Computed values

ordered PtTeSe₂.₅S₁.₅ (space group P1) was studied in optB88-vdW (remark: doubtful: it includes the strain energy of another functional's geometry), where its energy of mixing from PtTeSe4 and PtTeS4 in the C2/m structure equals 2.271 meV/atom.